With DFT-r2SCAN, we obtain for the Σ7 (321)[-111] symmetric tilt grain boundary in rock-salt ZrN (remark: not checked against measurements) a work of separation of 2.70 J m⁻². Calculations on the asymmetric Σ9[1$\bar{1}$0](552)/($\bar{1}$$\bar{1}$2) tilt GB of an fcc Ir bicrystal with RPBE (remark: not checked against measurements; the cut leaves faces that lie above the crystal's plain ones) yield a work of separation of 3.90 J m⁻². With RPBE, we obtain for the Σ57 [1$\bar{1}$0] symmetric tilt grain boundary on the (774) plane of body-centred cubic Ta (remark: not checked against measurements) a work of separation of 3.65 J m⁻². Calculations on the Σ19 (32-50)[0001] symmetric tilt grain boundary in hcp Hf with DFT-PBEsol (remark: not checked against measurements; the work of separation may be too high; may not be converged; may depend on the cell's size) yield a work of separation of 3.66 J m⁻². Calculations on the symmetrical tilt grain boundary (1 1 $\bar{2}$ 12)[1$\bar{1}$00] in hcp ruthenium with DFT-PBEsol (remark: not checked against measurements) yield a work of separation of 4.64 J m⁻². With DFT-PBEsol, we obtain for the Σ5 (310)[001] symmetric tilt grain boundary in diamond-cubic Si (remark: not checked against measurements) a work of separation of 2.73 J m⁻². With DFT-PBEsol, we obtain for the Σ19 (331)[1-10] symmetric tilt grain boundary in fluorite CoSi2 (remark: not checked against measurements; may include another fault beside the boundary; a lower structure may exist) a work of separation of 3.00 J m⁻². With DFT-r2SCAN, we obtain for the Σ11 (113)[1-10] symmetric tilt grain boundary in rock-salt MgO (remark: not checked against measurements) a work of separation of 1.72 J m⁻². With DFT-r2SCAN, we obtain for the symmetrical tilt grain boundary (11$\bar{2}$1)[1$\bar{1}$00] in hcp rhenium (remark: not checked against measurements) a work of separation of 7.07 J m⁻². Calculations on the symmetrical tilt grain boundary (22$\bar{4}$1)[1$\bar{1}$00] in hcp zirconium with RPBE (remark: not checked against measurements; may depend on the cell's size; the boundary is a wide layer) yield a work of separation of 2.64 J m⁻². With DFT-PBEsol, we obtain for the (110) twin grain boundary in monoclinic ZrO$_2$ (remark: not checked against measurements; a lower structure may exist; the work of separation may be too high; may not be converged) a work of separation of 2.64 J m⁻². Calculations on the Σ49 (9-14)[11-2] symmetric tilt grain boundary in fcc Rh with DFT-r2SCAN (remark: not checked against measurements) yield a work of separation of 3.95 J m⁻².